Simulation summary

## InGaSc₂Al₂N₆ (Cm, #8)
PBEsol results
remark: doubtful
hole effective mass m_h* harmonically averaged over directions: 1.250 m0

## SiGe (C2/c, #15), (001) face, H-terminated 9.6 Å slab
PBEsol results
IP: 4.3 eV

## KLaHf2O6 (I-42m), (100) surface, 11.4 Å film
HSE06 results
computed band gap E_g: 5.3 eV

## GaBNP (P3m1)
HSEsol results
computed band gap E_g: 1.2 eV

## wurtzite CdS, (10-10) face, film thickness 14.3 Å
PBEsol results
IP: 5.9 eV
measured: CdS (P63mc): ionisation energy = 7.21 eV

## NaZn₁₃ (Fm-3c, #226)
PBE+D3 results
near-Fermi-level density of states (DOS, window half-width ≈ 0.4 eV): 0.156 states/eV per atom

## GaAlNAs (R3m, #160), (11-20) face, film thickness 7.1 Å
r2SCAN+D3(BJ) results
IP: 5.2 eV

## SnGe₅N₈ (R-3m, #166), point defect Ga_Ge (4-fold site), dopant: Ga, 20%
PBE results
a-axis lattice constant: 5.998 Å
cell length c: 14.81 Å
average bond length at the dopant site (4 nearest neighbors): 1.972 Å
ΔV_atom/V_atom: 1.421 %

## YScInN₃ (P3m1, #156), point defect Nᵢ×, 24 atoms per supercell, pure elements as reference
MACE-MPA-0 (machine-learned potential) results
formation enthalpy: 2.6 eV

## cubic ZnZrF₆, point defect Fᵢ×, 32-atom supercell
r2SCAN results
total magnetization of the cell: 1 μ_B
maximum site-projected spin moment: 0.513 μ_B

## BiSbSeTe2 (R3m), sheet, 1 layer
PBE+D4 results
computed band gap E_g: 0.8 eV

## Nb₂AlC MAX phase (P6₃/mmc, #194), point defect Va_Nb×, 32 atoms per supercell, pure elements as reference
SevenNet-l3i5 (machine-learned potential) results
formation enthalpy: 3.7 eV